Relaxed structures from a DFT study of one Ca atom on free-standing monolayer 1T-TiS2 with two S vacancies, one in each face and as close as they can be

They can include metastable forms and reference structures, such as a clean host or a free molecule. Learned potentials proposed many of the starting structures, and made any amorphous part.

A slab (CaS30Ti16, net moment 2 μB), relaxed in r2SCAN+rVV10:
47
Lattice="13.645 0 0 -6.8225 11.8169 0 0 0 17" pbc="T T F"
S 0.853 2.676 6.477
S 4.479 2.569 6.594
S 10.978 2.563 6.685
S 2.684 5.521 6.742
S -0.931 5.505 6.804
S 7.723 2.456 6.885
S 9.363 5.444 6.923
S 6.111 5.455 6.867
S 0.864 8.372 6.914
S 4.347 8.436 7
S 2.623 11.246 6.955
S -0.913 11.251 6.987
S -2.583 8.435 7.065
S 7.727 8.354 7.063
Ti 2.7 1.88 7.762
Ti -0.925 1.828 7.899
Ti 0.899 4.603 8.02
S 0.898 0.146 8.079
Ti 4.392 4.513 8.169
Ti 9.377 1.44 8.275
Ti 6.063 1.472 8.265
Ti 11.05 4.483 8.275
Ti -0.765 7.299 8.327
Ti 2.535 7.313 8.281
Ti 7.724 4.384 8.393
Ti 5.917 7.23 8.411
Ti 0.861 10.308 8.351
Ti -4.15 7.212 8.476
Ti 4.01 10.162 8.533
Ti -2.279 10.167 8.588
Ti 7.697 9.766 8.767
S 11.415 0.498 9.417
S 3.929 0.56 9.419
S 2.555 3.444 9.473
S -0.691 3.367 9.574
S 7.693 0.513 9.733
S 5.941 3.407 9.683
S 9.449 3.383 9.726
S 0.9 6.332 9.71
S -2.455 6.307 9.826
S 4.231 6.311 9.752
S 7.691 6.297 9.822
S -0.72 9.272 9.913
S 2.478 9.26 9.881
S -4.144 9.281 10.006
S 5.876 9.265 9.96
Ca 1.241 1.355 10.523

A slab (CaS30Ti16), relaxed in r2SCAN+rVV10:
47
Lattice="13.645 0 0 -6.8225 11.8169 0 0 0 17" pbc="T T F"
S 0.96 2.614 6.52
S 4.444 2.579 6.661
S 10.827 2.596 6.697
S 7.532 2.533 6.833
S 2.607 5.529 6.831
S 5.977 5.442 6.917
S -0.938 5.506 6.882
S 9.279 5.468 6.934
S 7.615 8.261 7.022
S -2.63 8.368 6.979
S 0.834 8.428 6.992
S -4.531 11.269 7.022
S -0.883 11.316 6.956
S 4.283 8.38 7.08
S 2.793 11.347 7.265
Ti -0.89 2.065 7.681
Ti 2.801 1.619 7.794
Ti 0.87 4.615 8.131
Ti 9.05 1.636 8.198
Ti 5.911 1.522 8.345
Ti 4.302 4.506 8.28
Ti 10.949 4.517 8.303
Ti -2.571 10.338 8.333
Ti 7.587 4.49 8.417
Ti 2.468 7.316 8.402
Ti -0.891 7.437 8.351
Ti 0.778 10.378 8.419
Ti 5.941 7.199 8.547
Ti 9.405 7.268 8.457
Ti 7.709 9.962 8.458
Ti 4.188 9.995 8.634
S 12.887 0.02 8.744
S 2.472 3.341 9.504
S 3.963 0.589 9.641
S -0.81 3.341 9.579
S 9.391 3.372 9.739
S 7.621 0.559 9.764
S 5.874 3.444 9.765
S 0.779 6.349 9.759
S 4.152 6.29 9.841
S -2.534 6.378 9.817
S -0.918 9.378 9.797
S 7.705 6.321 9.912
S 2.487 9.294 9.945
S -4.293 9.363 9.889
S 5.982 9.169 9.986
Ca 1.001 1.367 10.48

A slab (CaS30Ti16), relaxed in r2SCAN+rVV10:
47
Lattice="13.645 0 0 -6.8225 11.8169 0 0 0 17" pbc="T T F"
S 0.839 2.393 6.643
S 4.404 2.545 6.575
S 10.946 2.578 6.574
S 2.605 5.425 6.65
S 7.704 8.195 6.574
S -4.329 11.35 6.641
S -0.822 11.365 6.648
S 7.674 2.505 6.702
S -0.873 5.436 6.697
S 6.003 5.394 6.705
S 9.34 5.393 6.688
S -2.552 8.345 6.696
S 0.846 8.368 6.712
S 4.259 8.424 6.759
S 2.601 11.298 6.758
Ti 2.808 1.623 7.83
Ti -1.023 1.894 7.885
Ti -5.693 9.989 7.887
Ti 0.907 4.506 8.037
Ti -2.464 10.354 8.037
Ti 6.064 1.488 8.128
Ti 9.302 1.499 8.093
Ti 4.318 4.513 8.134
Ti 11.005 4.547 8.122
Ti 2.497 7.299 8.119
Ti 5.947 7.312 8.094
Ti 9.438 7.26 8.124
Ti -0.854 7.388 8.086
Ti 0.744 10.336 8.122
Ti 7.662 4.426 8.212
Ti 3.957 10.167 8.283
S 11.289 0.505 9.346
S 6.08 9.531 9.342
S 4.159 0.521 9.431
S 2.529 3.345 9.43
S -0.819 3.432 9.513
S 0.821 6.366 9.534
S -0.902 9.349 9.536
S -4.261 9.395 9.513
S 7.666 0.482 9.561
S 5.956 3.442 9.563
S 9.382 3.435 9.553
S -2.538 6.415 9.585
S 4.248 6.404 9.562
S 7.663 6.412 9.553
S 2.44 9.288 9.654
Ca 0.036 0.026 10.426

A slab (CaS30Ti16, net moment 4 μB), relaxed in r2SCAN+rVV10:
47
Lattice="13.645 0 0 -6.8225 11.8169 0 0 0 17" pbc="T T F"
S 4.596 2.549 5.881
S -4.18 11.314 5.875
S 2.742 5.542 5.997
S 7.676 8.209 6
S 6.106 5.311 6.093
S -2.47 8.261 6.083
S -0.693 11.325 6.122
S 9.363 5.282 6.229
S 0.917 8.377 6.215
S 0.797 2.321 6.327
S -0.944 5.211 6.284
S 7.867 2.403 6.435
S 4.38 8.646 6.539
S 2.711 11.437 6.611
Ti 2.905 1.623 6.987
Ti 1.156 4.529 7.2
Ti -5.586 10.075 7.195
Ti 5.984 7.115 7.445
Ti -2.416 10.287 7.403
Ti 4.424 4.423 7.542
Ti -0.794 7.319 7.547
Ti -4.231 7.354 7.523
Ti 6.043 1.442 7.607
Ti 10.904 4.599 7.722
Ti 2.618 7.427 7.669
Ti 0.741 10.263 7.7
S 11.605 2.302 7.806
Ti 7.678 4.368 7.794
Ti 9.2 1.385 8.165
Ti 3.955 10.352 8.164
S 6.315 10.806 8.472
S 4.048 0.511 8.739
S 2.554 3.341 8.751
S -4.218 9.383 8.849
S 0.889 6.176 8.888
S 4.332 6.354 8.975
S 7.618 6.53 8.995
S -0.952 9.249 8.999
Ca 0.432 1.522 9.103
S 5.885 3.375 9.063
S -2.536 6.426 9.07
S 7.358 0.384 9.253
S 2.344 9.171 9.292
S 9.224 3.637 9.472
S 10.479 0.228 10.004
Ti 11.098 2.398 10.084
S -0.704 2.862 11.125

A slab (CaS30Ti16, net moment 4 μB), relaxed in r2SCAN+rVV10:
47
Lattice="13.645 0 0 -6.8225 11.8169 0 0 0 17" pbc="T T F"
S 1.017 2.847 6.417
S 4.4 2.564 6.609
S 7.549 2.516 6.716
S -0.862 5.461 6.81
S 2.723 5.599 6.819
S 9.371 5.404 6.863
S 6.052 5.472 6.873
S -0.795 11.219 6.937
S 7.716 8.324 7.019
S -2.491 8.416 6.97
S 0.992 8.395 6.97
S 2.885 11.263 7.228
S 11.255 2.28 7.259
S 4.41 8.54 7.254
Ti 2.534 1.854 7.749
S 0.794 0.142 8.044
Ti 9.032 1.514 8.039
Ti 0.981 4.515 8.037
Ti 5.805 1.441 8.201
Ti -2.574 4.632 8.186
Ti 7.647 4.42 8.326
Ti 4.399 4.474 8.254
Ti -0.667 7.325 8.298
Ti -4.137 7.298 8.37
Ti 2.649 7.305 8.394
Ti 0.967 10.34 8.409
Ti 6.009 7.177 8.504
Ti -2.211 10.143 8.495
Ti 7.751 9.797 8.693
Ti 4.18 10.178 8.924
S 3.973 0.486 9.35
Ti 11.374 2.109 9.507
S 2.493 3.329 9.526
S 7.632 0.581 9.667
S 5.939 3.341 9.671
S 9.417 3.324 9.728
S 0.953 6.352 9.721
S -2.441 6.336 9.758
S 7.784 6.264 9.818
S -0.649 3.58 9.89
S 4.275 6.264 9.852
S -4.068 9.29 9.898
S -0.687 9.26 9.877
S 6.077 9.15 10.073
S 2.506 9.267 10.054
Ca 0.778 1.238 10.507
S 11.713 0.178 10.583

A slab (CaS30Ti16, net moment 4 μB), relaxed in r2SCAN+rVV10:
47
Lattice="13.645 0 0 -6.8225 11.8169 0 0 0 17" pbc="T T F"
S 7.792 8.069 6.737
S 4.51 2.592 6.785
S 0.96 2.548 6.939
S 6.076 5.398 6.911
S 2.661 5.473 6.901
S -2.509 8.365 6.933
S 0.877 8.369 6.938
S -0.849 11.342 6.938
S 9.466 5.231 7.016
S -0.778 5.384 6.958
S 4.26 8.487 7.039
S 7.746 2.436 7.096
S 2.603 11.301 7.131
S -4.608 11.456 7.106
S 11.186 2.302 7.752
Ti 2.905 1.767 8.056
Ti -5.567 9.728 8.187
Ti 1.042 4.435 8.32
Ti -4.116 7.21 8.344
Ti 2.526 7.305 8.343
Ti 5.997 7.294 8.277
Ti -0.778 7.408 8.347
Ti 6.014 1.464 8.427
Ti 4.386 4.555 8.381
Ti -2.414 4.67 8.398
Ti -2.468 10.305 8.37
Ti 0.693 10.27 8.399
Ti 7.63 4.426 8.481
Ca -0.304 0.827 8.564
Ti 9.127 1.287 8.613
Ti 3.887 10.133 8.655
S 6.167 9.855 9.399
S 4.133 0.541 9.671
S 2.671 3.404 9.72
S 5.957 3.453 9.844
S 0.915 6.403 9.782
S 4.318 6.468 9.783
S 7.663 6.464 9.773
S -4.139 9.221 9.822
S -0.918 9.309 9.843
S -2.46 6.429 9.877
S 7.463 0.392 9.969
S 2.369 9.204 9.962
Ti 11.188 2.416 10.113
S -0.544 3.547 10.068
S 9.264 3.533 10.07
S 10.874 0.2 10.263

A slab (CaS30Ti16, net moment 1 μB), relaxed in r2SCAN+rVV10:
47
Lattice="13.645 0 0 -6.8225 11.8169 0 0 0 17" pbc="T T F"
S 7.767 8.121 6.423
S 4.491 2.561 6.455
S 6.041 5.343 6.545
S 0.976 2.484 6.57
S 9.446 5.283 6.637
S 2.619 5.465 6.601
S -2.478 8.281 6.608
S -0.775 11.326 6.603
S -4.298 11.377 6.55
S 7.707 2.418 6.7
S -0.836 5.318 6.667
S 0.88 8.347 6.678
S 10.993 2.387 6.775
S 4.271 8.511 6.826
S 2.594 11.315 6.83
Ti 2.887 1.685 7.693
Ti -5.527 9.886 7.726
Ti 0.994 4.42 7.942
Ti 5.996 7.173 7.904
Ti -4.117 7.14 7.999
Ti -0.8 7.31 8.021
Ti -2.42 10.309 7.983
Ca 12.935 1.12 8.114
Ti 6.085 1.464 8.095
Ti 11.146 4.324 8.114
Ti 7.692 4.367 8.089
Ti 4.365 4.481 8.062
Ti 2.535 7.323 8.09
Ti 0.726 10.304 8.131
Ti 9.363 1.513 8.25
Ti 3.88 10.254 8.364
S 6.243 10.259 8.911
S 4.167 0.511 9.317
S 2.621 3.353 9.351
S 7.661 6.462 9.41
S -4.188 9.246 9.378
S 5.971 3.438 9.497
S 0.891 6.325 9.473
S -2.52 6.35 9.499
S 4.345 6.425 9.459
S -0.911 9.273 9.5
S 7.546 0.46 9.59
S -0.71 3.418 9.653
S 9.274 3.551 9.654
S 2.394 9.23 9.682
S 10.843 0.394 9.914
Ti 11.062 2.552 10.577

A slab (CaS30Ti16, net moment 4 μB), relaxed in r2SCAN+rVV10:
47
Lattice="13.645 0 0 -6.8225 11.8169 0 0 0 17" pbc="T T F"
Ca 5.541 10.699 6.566
S 4.375 2.526 7.022
S 7.614 8.495 7.048
S -4.037 11.225 6.957
S 9.377 5.394 7.142
S -2.491 8.3 7.068
S -0.663 11.371 7.095
S 7.762 2.522 7.193
S 5.953 5.509 7.181
S 0.91 8.41 7.235
S -0.796 5.368 7.266
S 2.498 5.476 7.256
S 11.128 2.432 7.408
S 4.22 8.541 7.384
S 2.818 11.343 7.44
S 0.412 0.691 8.099
Ti 2.907 1.392 8.316
Ti -2.348 10.306 8.416
Ti -4.192 7.332 8.507
Ti -5.562 10.19 8.514
Ti 6.097 1.52 8.55
Ti 4.23 4.459 8.589
Ti 7.631 4.476 8.619
Ti -0.87 7.482 8.561
Ti -2.629 4.599 8.672
Ti 5.946 7.337 8.655
Ti 2.519 7.412 8.72
Ti 0.774 10.337 8.659
Ti 9.238 1.568 8.811
Ti 0.859 4.767 8.815
Ti 12.318 1.767 9.192
Ti 3.939 10.232 9.208
S 2.416 3.229 9.741
S 6.14 9.663 9.81
S 4.267 0.485 9.87
S 5.94 3.479 9.99
S -2.579 6.514 10.035
S 7.694 6.496 9.984
S -4.102 9.355 9.958
S -0.86 9.361 10.04
S 7.576 0.507 10.104
S 9.309 3.583 10.099
S 4.295 6.417 10.066
S 0.812 6.521 10.193
S -0.867 3.669 10.253
S 10.903 0.511 10.434
S 2.319 9.259 10.352

A slab (CaS30Ti16, net moment 2 μB), relaxed in r2SCAN+rVV10:
47
Lattice="13.645 0 0 -6.8225 11.8169 0 0 0 17" pbc="T T F"
Ca 5.307 11.165 6.517
S -3.862 11.23 6.621
S 4.445 2.525 6.769
S 5.976 5.366 6.892
S -2.466 8.247 6.93
S 7.568 8.533 6.906
S 9.439 5.339 7.028
S -0.646 11.331 6.965
S 7.785 2.464 7.062
S -0.798 5.298 7.143
S 2.479 5.487 7.101
S 0.897 8.388 7.153
S 11.16 2.221 7.377
S 4.301 8.692 7.433
S 2.634 11.339 7.387
S 0.574 1 7.483
Ti 2.928 1.442 8.027
Ti -5.473 10.391 8.071
Ti 5.945 7.123 8.263
Ti -4.209 7.312 8.344
Ti -2.354 10.316 8.258
Ti 6.081 1.496 8.399
Ti 4.223 4.383 8.364
Ti -0.882 7.418 8.437
Ti 7.71 4.376 8.472
Ti -2.549 4.462 8.589
Ti 2.555 7.416 8.612
Ti 0.715 10.307 8.609
Ti 0.886 4.692 8.663
Ti 9.194 1.545 8.797
Ti 12.428 1.469 9.133
Ti 3.794 10.398 9.169
S 6.137 10.802 9.288
S 2.471 3.186 9.564
S 4.2 0.47 9.658
S -4.241 9.439 9.677
S 5.923 3.458 9.805
S 4.355 6.372 9.833
S 7.629 6.524 9.751
S -2.615 6.474 9.878
S -0.96 9.294 9.92
S 7.466 0.48 10.031
S 9.307 3.603 10.016
S 0.813 6.448 10.04
S -0.811 3.488 10.093
S 2.278 9.225 10.303
S 10.71 0.606 10.484

A slab (CaS30Ti16, net moment 2 μB), relaxed in r2SCAN+rVV10:
47
Lattice="13.645 0 0 -6.8225 11.8169 0 0 0 17" pbc="T T F"
S 0.948 2.618 6.516
S 4.43 2.582 6.659
S 10.816 2.6 6.691
S 7.52 2.537 6.828
S 2.596 5.533 6.827
S 5.965 5.446 6.913
S -0.948 5.511 6.875
S 9.266 5.473 6.928
S 7.603 8.268 7.019
S -2.641 8.373 6.973
S 0.825 8.433 6.987
S -4.542 11.273 7.018
S -0.893 11.32 6.951
S 4.273 8.385 7.077
S 2.784 11.352 7.261
Ti -0.902 2.071 7.677
Ti 2.788 1.622 7.793
Ti 0.858 4.619 8.126
Ti 9.038 1.641 8.191
Ti 5.899 1.525 8.341
Ti 4.291 4.51 8.277
Ti 10.937 4.522 8.295
Ti -0.902 7.442 8.344
Ti -2.581 10.343 8.327
Ti 7.575 4.494 8.412
Ti 2.458 7.319 8.398
Ti 0.768 10.382 8.414
Ti 5.93 7.203 8.543
Ti 9.394 7.272 8.452
Ti 7.699 9.967 8.458
Ti 4.179 9.999 8.631
S 12.878 0.027 8.745
S 2.46 3.346 9.503
S 3.953 0.592 9.638
S -0.825 3.351 9.575
S 9.38 3.376 9.733
S 7.611 0.563 9.759
S 5.863 3.448 9.761
S 4.141 6.294 9.838
S -2.545 6.382 9.811
S 0.767 6.355 9.754
S -0.927 9.382 9.791
S 7.694 6.324 9.907
S 2.477 9.299 9.941
S -4.302 9.365 9.885
S 5.972 9.173 9.984
Ca 0.974 1.386 10.484

A slab (CaS30Ti16, net moment 2 μB), relaxed in r2SCAN+rVV10:
47
Lattice="13.645 0 0 -6.8225 11.8169 0 0 0 17" pbc="T T F"
S -4.102 11.249 6.474
S 4.44 2.626 6.587
S 7.687 8.253 6.681
S -0.723 11.409 6.729
S -2.54 8.287 6.796
S 7.757 2.594 6.855
S 9.377 5.415 6.916
S 5.966 5.488 6.879
S 0.839 8.405 6.901
S 4.21 8.49 6.945
S 2.444 5.425 6.979
S 2.634 11.39 6.985
S 11.081 2.541 7.053
S -0.828 5.389 7.058
Ti 2.958 1.427 7.758
Ti -5.721 10.13 7.897
Ti -2.411 10.325 8.017
S 0.558 0.732 8.087
Ti 6.084 1.572 8.159
Ti 4.287 4.54 8.258
Ti 2.515 7.438 8.337
Ti 5.917 7.432 8.268
Ti 9.388 7.359 8.271
Ti -0.902 7.538 8.317
Ti 0.754 10.385 8.268
Ti 9.199 1.534 8.395
Ti 7.641 4.523 8.384
Ti -2.669 4.647 8.464
Ti 3.961 10.238 8.518
Ti 0.825 4.788 8.58
Ti 12.285 1.811 8.761
S 2.431 3.154 9.415
S 6.114 9.662 9.408
S 4.244 0.522 9.468
S -4.273 9.564 9.572
S 7.561 0.536 9.741
S 5.902 3.47 9.674
S 4.273 6.434 9.722
S 7.633 6.52 9.718
S -0.909 9.459 9.703
S 9.28 3.538 9.81
S -2.606 6.566 9.817
S 10.938 0.482 9.948
S 0.828 6.587 9.903
S 2.416 9.361 9.868
S -0.877 3.616 9.998
Ca 1.785 0.427 10.526

A slab (CaS30Ti16, net moment 4 μB), relaxed in r2SCAN+rVV10:
47
Lattice="13.645 0 0 -6.8225 11.8169 0 0 0 17" pbc="T T F"
S 1.028 2.541 5.501
S 4.562 2.528 5.726
S -4.201 11.273 5.65
S 7.619 8.153 5.845
S -0.982 5.382 5.931
S 2.662 5.537 5.869
S -2.538 8.291 5.934
S 6.079 5.238 5.955
S -0.76 11.313 6.041
S 9.37 5.219 6.091
S 0.928 8.405 6.062
S 7.784 2.342 6.33
S 4.38 8.634 6.427
S 2.625 11.503 6.466
Ti 2.767 1.625 6.69
Ti 0.942 4.36 6.9
Ti -5.624 10.074 6.962
Ti 5.97 7.042 7.302
Ti -2.481 10.263 7.284
Ti 4.324 4.404 7.361
Ti 9.373 7.32 7.355
Ti -0.808 7.371 7.383
Ti 5.883 1.436 7.504
Ti -2.583 4.666 7.53
Ti 2.528 7.334 7.511
Ti 7.678 4.302 7.646
Ti 0.694 10.219 7.587
Ti 3.968 10.418 7.915
S 6.321 11.182 7.962
Ti 8.966 1.322 8.143
S -1.062 2.863 8.059
S 2.386 3.269 8.475
S 3.855 0.504 8.577
S 0.841 6.177 8.688
S -4.338 9.369 8.684
S 4.275 6.319 8.815
S 5.814 3.386 8.923
S -2.547 6.447 8.901
S 7.599 6.457 8.854
S -1.017 9.256 8.889
S 2.411 9.206 9.106
S 7.238 0.345 9.202
S 9.412 3.535 9.178
S 10.612 0.33 9.637
Ca 0.851 1.261 9.576
Ti 11.373 2.45 9.942
S -0.762 2.317 11.499

A slab (CaS30Ti16), relaxed in r2SCAN+rVV10:
47
Lattice="13.645 0 0 -6.8225 11.8169 0 0 0 17" pbc="T T F"
S 4.599 2.548 5.904
S -4.156 11.305 5.876
S 2.729 5.535 6.016
S 7.661 8.211 6.012
S 6.092 5.325 6.096
S -2.477 8.243 6.097
S -0.7 11.315 6.138
S 9.352 5.279 6.227
S 0.804 2.292 6.342
S -0.953 5.178 6.32
S 0.915 8.377 6.252
S 7.861 2.407 6.418
S 4.351 8.657 6.599
S 2.69 11.445 6.63
Ti 2.926 1.602 7.02
Ti 1.163 4.481 7.206
Ti -5.565 10.073 7.195
Ti -2.418 10.286 7.427
Ti 5.988 7.112 7.473
Ti -0.82 7.292 7.538
Ti 9.393 7.324 7.538
Ti 6.038 1.45 7.627
Ti 4.44 4.407 7.56
Ti 10.86 4.556 7.74
Ti 2.618 7.417 7.693
Ti 0.718 10.28 7.725
S 11.582 2.268 7.825
Ti 7.66 4.345 7.767
Ti 9.132 1.396 8.194
Ti 3.948 10.44 8.22
S 6.315 10.809 8.439
S 4.045 0.483 8.773
S 2.551 3.329 8.772
S 0.9 6.17 8.879
S -4.226 9.364 8.861
S 4.324 6.342 8.987
S 7.612 6.516 9.013
S -0.951 9.218 9.01
Ca 0.421 1.517 9.117
S 5.882 3.371 9.092
S -2.539 6.408 9.066
S 7.356 0.348 9.287
S 2.366 9.161 9.305
S 9.204 3.634 9.474
S 10.47 0.22 10.054
Ti 11.084 2.399 10.093
S -0.719 2.885 11.124

A slab (CaS30Ti16, net moment 4 μB), relaxed in r2SCAN+rVV10:
47
Lattice="13.645 0 0 -6.8225 11.8169 0 0 0 17" pbc="T T F"
S 11.531 2.038 5.876
Ti -0.789 3.4 6.914
S 1.399 2.848 6.997
S -0.924 5.642 7.529
S 4.549 2.551 7.704
S 2.825 5.629 7.748
Ca 12.125 0.382 7.897
S 9.363 5.402 7.93
S 0.973 8.401 7.939
S 6.126 5.442 8.002
S -2.625 8.478 8.006
S -0.831 11.234 8.025
S 7.867 2.311 8.111
S 7.642 8.338 8.151
S 2.667 11.267 8.249
S 4.369 8.557 8.264
S -5.679 11.745 8.529
Ti 2.722 1.743 8.834
Ti 1.039 4.533 8.834
S -0.961 2.913 9.193
Ti -0.782 7.345 9.208
Ti 5.918 1.439 9.329
Ti 4.401 4.48 9.301
Ti -2.598 4.668 9.279
Ti 2.569 7.297 9.395
Ti 7.719 4.337 9.453
Ti -4.236 7.336 9.476
Ti 0.795 10.19 9.46
Ti 5.961 7.225 9.6
Ti -2.315 10.185 9.557
Ti 9.16 1.256 9.798
Ti 7.728 9.869 9.805
Ti 3.98 10.107 10.014
S 2.399 3.362 10.388
S 3.982 0.522 10.46
S 0.823 6.196 10.565
S 11.251 0.465 10.673
S 9.619 3.417 10.718
S 5.948 3.386 10.785
S -2.42 6.344 10.773
S 4.199 6.255 10.879
S 7.741 6.263 10.916
S -0.814 9.176 10.91
S 7.491 0.39 11.003
S -4.11 9.268 11
S 2.333 9.104 11.12
S 5.952 9.271 11.124
